Computed values

| Compound | Symmetry | System | Method | Remark | Result |
|---|---|---|---|---|---|
| aqueous species In(C₂HO₄)(H₂O)₆²⁺ | - | pentagonal bipyramidal, singlet, ligand bound by 1 carboxyl O, protonated at carboxyl O; ligand, in any protonation state: oxalate | B3LYP-D4/C-PCM with no outer waters | - | bond length from In to the ligand's carboxyl O 2.233 Å; shortest bond length from In to water 2.183 Å; longest bond length from In to water 2.307 Å |
| bare W(110) | - | reaction [CH3S]* + HfCp(NMe2)3 → NMe2* + [CH3S]Hf(C5H5)(NMe2)2 (HfCp(NMe2)3 = (cyclopentadienyl)tris(dimethylamido)hafnium) at a full inhibitor layer of methanethiol (bound by MeSH → CH3S* + ½ H2; 8.1 per nm²), less one molecule per cell,, 1.48 nm² cell | optB88-vdW//r2SCAN+rVV10 | not checked against measurements; from a constrained structure, not a true saddle; the reference layer relaxed to a lower form | transition-state energy (relative to the separated reactants) 4.66 eV; activation barrier (from the adsorbed state) 5.54 eV |
| TiSi₂ | Fddd | freestanding 1.07 nm thick membrane with (001) surface orientation, made, lattice parameters ordered a < b < c, thickness 5 atomic layers, top face covered with an ordered layer of adsorbed hydrogen at 5.1 atoms/nm², [11̄0] transport at 300 K | RPBE on rescaled r2SCAN geometries | not checked against measurements | ballistic conductance per width (Fermi level shifted by -0.2 eV) 5.74 G₀/nm; ballistic conductance per width (Fermi level shifted by -0.1 eV) 5.04 G₀/nm; ballistic conductance per width (Fermi level shifted by +0.1 eV) 5.22 G₀/nm; ballistic conductance per width (Fermi level shifted by +0.2 eV) 6.53 G₀/nm |
| a-InGaZnO₄ obtained at a quenching rate of 3 K ps⁻¹ | - | O atom (bonded to 2 In and 1 Ga; 3.21 Å from the defect) at interstitial H (charge -1; as a hydroxyl; nearest metals Ga at 2.5 Å, Zn at 2.5 Å, In at 2.6 Å, In at 2.6 Å and Zn at 3.3 Å) | r2SCAN meta-GGA | such values missed their lab check; a learned potential made the glass; it may ionize in a larger cell; metals trap two of the electrons, and in HSE06 such forms are almost never as stable as charge +1 | quadrupole coupling C_Q of ¹⁷O 4.36 MHz; field-gradient asymmetry η 0.33 |
| free-standing Hf₀.₅Zr₀.₅O₂ slab (parent phase: polar orthorhombic Pca21, orientation: (101), cation layers: 8) | - | 5 H₂O adsorbed for every 37 Å² of each face, alternately stacked Hf and Zr planes, polar direction parallel to c | r2SCAN+rVV10 | not checked against measurements | energy of the crystal that it was cut from relative to the bulk monoclinic (P21/c) phase 38.7 meV per cation |
| 3R-MoS2 | R3m | B on S's site, on the 3a site with 3 Mo neighbours at a mean 2.40 Å, in the growth that favours it most, with chemical potentials relative to the elements of -0.2 eV for B and -1 eV for S | r2SCAN+rVV10 with HSE06 band edges + a hydrogenic model with r2SCAN's band mass | not checked against measurements | formation energy with Fermi level at valence band top (charge 0) 3.32 eV |
| a-C:H with 36 at.% H (modeled as C₉₆H₅₄) | - | one Kr atom, lowest-energy solute site in one amorphous cell, centred 2.79 Å from the nearest atom of the solute-free host, minimum solute–host separation r(Kr–H) = 2.81 Å | PBE0-D3(BJ) on r2SCAN+rVV10 geometries | not checked against measurements; the glass is a bond-switching model | solution energy (from the free gas, negative if bound) -0.31 eV |
| the gas-phase reaction SiH2Br2 → SiHBr2 + H | - | - | optB88-vdW//PBE0-D3(BJ) | not checked against measurements | reaction enthalpy at 298 K 358.5 kJ/mol |
| CuAl₂ | I4/mcm | sulfur trapped by the copper vacancy, S coordinated by 5 Al and 1 Cu, one Al displaced from its own site onto the Cu sublattice, vacancy formation energy included, S supplied by H₂S with H₂ released, removed Cu referenced to elemental Cu | PBEsol on rescaled r2SCAN geometries | not checked against measurements | solution energy (without zero-point energy) 1.19 eV; solution energy (with zero-point energy from r2SCAN) 1.10 eV |
| gas-phase reaction Te(iPr)2 + HF → Te(iPr)F + C3H8 | - | - | r2SCAN-D4//PBE0-D3(BJ) | not checked against measurements | reaction enthalpy at 298 K 1.9 kJ/mol |
| amorphous SiO₂ with 4.1 OH/nm² | - | bis(diethylamino)silane adsorbed on a full inhibitor layer of (dimethylamino)trimethylsilane (bound by SiMe3(NMe2) + H* → SiC3H9* + C2H7N; 2.8 per nm²), less one molecule per cell,, cell footprint 1.45 nm², gas pressure set to 10 Pa | transition-state theory on optB88-vdW//r2SCAN+rVV10 | not checked against measurements; one patch of a glass that a learned potential made; the slab has a lower form; with estimated vibrations | log10 of the equilibrium fractional coverage by the intact molecule, ignoring reactions (250 °C) -6.0 |
| the reaction AlI3* → AlI2* + I* on Al/Ir-terminated IrAl(110) | - | - | rev-vdW-DF2 | it probably has a faster way to split | Al-I distance in the transition state (breaking bond) 3.28 Å; magnitude of the transition state's imaginary frequency (rigid slab) 23 cm-1; net Bader charge on the adsorbate in the transition state 0.41 e; zero-point correction to the forward barrier 0.00 eV |
| CHNH₂ adsorbate on Mo(321) | - | - | r2SCAN+rVV10//rev-vdW-DF2 | the same calculation in rev-vdW-DF2 missed its lab check | formation energy (against CH4(g), NH3(g) and H2(g)) 0.43 eV |
| 4H-SiC | P63mc | Ca on C's site, on the 2b site with 4 Si neighbours at a mean 1.88 Å | r2SCAN with HSE06 band edges | a further charge may be stable | highest stable charge 4 e |
| dissociation step *CH₂NH₂ → *CH₂ + *NH₂ on the (100) facet of HfN terminated by both Hf and N | - | - | harmonic transition-state theory on RPBE//rev-vdW-DF2 | the program warned about an electronic state | log10 of the forward rate constant in s⁻¹ (200 °C) 4.8; log10 of the forward rate constant in s⁻¹ (300 °C) 6.5; log10 of the forward rate constant in s⁻¹ (400 °C) 7.7; log10 of the backward rate constant in s⁻¹ (300 °C, per site at unit coverages) 3.9 |
| Si | - | Sb-Zn pair (Sb_Si–Zn_Si), charge 0, spin 1/2, about Cs symmetry, nucleus: Zn with 3 Si at 2.32 to 2.40 Å and 1 Sb at 2.57 Å, part of the defect, 2.39 Å from the atom with the most spin | HSE06 hybrid DFT | probably depends on the cell's size; the isotropic part lacks core polarization | isotropic ⁶⁷Zn hyperfine coupling a -20.9 MHz; axial ⁶⁷Zn hyperfine coupling b (A∥ = a + 2b) 10.8 MHz |
| gas-phase reaction Hf(NMe2)3(NiPr2) → HfH(NMe2)3 + iPrN=CMe2 | - | - | ωB97M(2)//PBE0-D3(BJ) | not checked against measurements; the saddle lies below the separated products | activation enthalpy at 298 K (one step) 153.1 kJ/mol |
| added oxygen atom in amorphous Ta₅₀C₂₅N₂₅ | - | one structural model, bottleneck (highest saddle) of the easiest percolating pathway, distances to Ta: 1.92, 2.01, 2.09 Å | r2SCAN meta-GGA | a learned potential made the glass | imaginary vibrational frequency of O in the fixed host (lowest of three modes) 165 cm⁻¹; vibrational frequency of O in the fixed host (middle of three modes) 474 cm⁻¹; vibrational frequency of O in the fixed host (highest of three modes) 755 cm⁻¹ |
| Mo(NH₃)(PF₃)* → Mo(PF₃)* + NH₃* on the Mo/N-terminated β-Mo₂N(001) surface | - | - | RPBE//rev-vdW-DF2 | - | activation barrier from the adsorbed reactant 0.42 eV |
| slab model of the tetragonal HfO₂ (110) surface (P42/nmc, free-standing, 4 cation layers) | - | indices defined for lattice constants 3.6, 3.6, 5.2 Å, nothing adsorbed, not allowed to lower its symmetry | HSE06 on r2SCAN+rVV10 geometries | not checked against measurements; keeps its phase only while its symmetry is held; the k-mesh can miss a band edge | ionisation energy (mean of both faces) 8.17 eV; electron affinity (mean of both faces) 3.38 eV; calculated band gap (counting any surface states) 4.79 eV |
| gaseous NbI2⁺ | - | triplet, cation of: niobium diiodide | ωB97X-D3(BJ) | - | Nb-I distance (center to ligand) 2.509 Å; I-Nb-I angle 114 degrees |
| amorphous In-Ga oxide (In:Ga = 1:5) | - | In atom (neighbours O at 2.07, 2.10, 2.11, 2.12 and 2.39 Å; nearest metal Ga at 3.08 Å; 6.15 Å from the defect) at an O vacancy holding one H (charge 0; as H on metal; the missing O was bonded to 3 Ga; nearest metals Ga at 1.8 Å, Ga at 2.0 Å, Ga at 2.7 Å, Ga at 3.1 Å and Ga at 3.4 Å) | r2SCAN meta-GGA | not checked against measurements; a learned potential made the glass; this method's Ga and In couplings were 30 to 70% too small in two measured radicals; the isotropic part lacks core polarization; this form is never the stable one in HSE06 | isotropic ¹¹⁵In hyperfine coupling 201 MHz; principal ¹¹⁵In hyperfine value (smallest in size) 199 MHz; principal ¹¹⁵In hyperfine value (middle in size) 200 MHz; principal ¹¹⁵In hyperfine value (largest in size) 206 MHz |
| C diffusion into the Al/Ni-terminated NiAl(110) surface | - | 1.4 C atoms per nm², from the lowest-energy adsorption site to the lowest-energy subsurface site at depth ≤ 2.15 Å | BEEF-vdW + harmonic transition-state theory on rescaled rev-vdW-DF2 geometries and vibrations | not checked against measurements | log10 of the rate constant in s⁻¹ (200 °C) 2.9; log10 of the rate constant in s⁻¹ (300 °C) 4.7; log10 of the rate constant in s⁻¹ (400 °C) 5.9 |
| gas-phase ion-pair formation e⁻ + Cu(OMe)2 → Cu(OMe)⁻ + OCH3⁺ (rearranged) + e⁻ | - | - | ωB97M-V//ωB97X-D3(BJ) | not checked against measurements; the double hybrid and the other functionals disagree | thermochemical threshold energy at 0 K 8.64 eV |